Formula, Symmetry, Case, Theory, a-axis lattice constant [Å], b lattice parameter [Å], Lattice parameter c [Å], Theoretical density [g/cm3], Average nearest-neighbor distance [Å], min. N–1NN distance [Å]
Pb₂ZrGeN₄, "Cm, #8", -3% isotropic strain within the (100) plane, PBEsol, 9.770, 5.751, 5.246, 8.382, 1.996, 1.826